Computed values

The etch step (*Si)2(*SiH)CH + H2O2(g) → (*Si)(*SiH)CH(OH) + *Si(OH) (H2O2 breaking the C-Si back bond; C in place of the reacting Si atom) on H-terminated Si(100)-(2×1) (one H per dimer atom) (cell area 1.18 nm²) was studied in r2SCAN+rVV10, where its new C-O bond length in the product equals 1.45 Å and its new Si-O bond length in the product equals 1.65 Å.